DFT results

DFT (r2SCAN) gives substitutional Mo on the W site (14-fold site) in CrW4Ta3 (#123) (1 in every 16 substituted) a density of electronic states g(E) within roughly 0.4 eV on either side of the Fermi level of 0.555 states/eV per atom.
PET-OMat-S (machine-learned potential) predicts that a neutral vacancy on the Sn sublattice in SnPd6Cr (#123) (32-atom host supercell, chemical potentials taken from the elemental phases) has an E_f of 3.0 eV.
DFT (PBEsol) gives magnesium ditantalate (MgTa2O6) (#12) an E_form of -2.9 eV atom⁻¹.
mBEEF gives a neutral vacancy on the Al sublattice (site 1 of 2) in SnAl2ZnO6 (#146) (40-atom host supercell, chemical potentials taken from the elemental phases) (remark: doubtful: it includes the strain energy of another functional's geometry) an E_f of 11.8 eV.
DFT (r2SCAN) gives a neutral vacancy on the S sublattice (next to 2 Mo and 1 V) in a sheet of VMoS4 (36 atoms per supercell) a density of electronic states g(E) within roughly 0.4 eV on either side of the Fermi level of 0.417 states/eV per atom.
vdW-DF-cx gives the (100) surface of MgLa2Y (I-4m2) (4.9 Å film) (remark: doubtful: it includes the strain energy of another functional's geometry) a surface formation energy of 1.0 J/m^2.
PET-MAD-S 1.6 (machine-learned potential) predicts that Ba4Sr3CaTe8 (R-3m) has an elastic tensor component C44 of 26.38 GPa, an ω_max(Γ) of the simulation cell of 153.2 cm^-1, a mixing enthalpy with respect to R-3m BaSrTe2 and R-3m BaCaTe2 of 3.249 meV atom⁻¹, a Poisson's ratio from the Hill-averaged bulk and shear moduli of 0.256, a longitudinal sound velocity vl (polycrystalline) of 3.497 km s⁻¹ and a polycrystalline transverse sound velocity of 2.002 km s⁻¹.
r2SCAN+rVV10 gives the (100) surface plane of Cu2Ni7La3 (#12) (t_film = 12.3 Å) a density of electronic states g(E) within roughly 0.2 eV on either side of the Fermi level of 0.634 states/eV per atom.